low-density a-InGaZnO₄ model with ρ = 5.53 g·cm⁻³, In atom (bonded to 5 O at 2.04 to 2.39 Å), defect-free quenched configuration #5 by DFT-r2SCAN (remark: such values missed their lab check, which had only other elements; a learned potential made the glass) → ¹¹⁵In nuclear quadrupole coupling constant (C_Q) 293 MHz, asymmetry parameter of the nuclear quadrupole interaction 0.26